First-principles data

formula; functional; remark; result
amorphous Ge50Se24Te17S9; r²SCAN+rVV10; a learned potential made the glass; "vibrational specific heat (harmonic, T = 500 K) 0.307 kJ/(kg K); vibrational specific heat (harmonic, T = 600 K) 0.308 kJ/(kg K)"
a-Cu₆₁Si₃₉; r2SCAN; "a learned potential made the glass; some cells are partly ordered"; "vibrational specific heat (harmonic, T = 100 K) 0.279 kJ/(kg K); vibrational specific heat (harmonic, T = 150 K) 0.366 kJ/(kg K); vibrational specific heat (harmonic, T = 200 K) 0.413 kJ/(kg K); vibrational specific heat (harmonic, T = 250 K) 0.440 kJ/(kg K); vibrational specific heat (harmonic, T = 300 K) 0.457 kJ/(kg K); vibrational specific heat (harmonic, T = 400 K) 0.475 kJ/(kg K)"
non-crystalline TiO₂-doped GeO₂ (11 mol% TiO₂); r²SCAN+rVV10; a learned potential made the glass; "vibrational specific heat (harmonic, T = 100 K) 0.227 kJ/(kg K); vibrational specific heat (harmonic, T = 150 K) 0.326 kJ/(kg K); vibrational specific heat (harmonic, T = 200 K) 0.403 kJ/(kg K); vibrational specific heat (harmonic, T = 250 K) 0.466 kJ/(kg K); vibrational specific heat (harmonic, T = 300 K) 0.515 kJ/(kg K); vibrational specific heat (harmonic, T = 400 K) 0.585 kJ/(kg K)"
non-crystalline Ta₂O₅-PbO-ZrO₂ (molar ratio 37:34.2:28.8); r²SCAN+rVV10; a learned potential made the glass; "vibrational specific heat (harmonic, T = 500 K) 0.335 kJ/(kg K); vibrational specific heat (harmonic, T = 600 K) 0.346 kJ/(kg K)"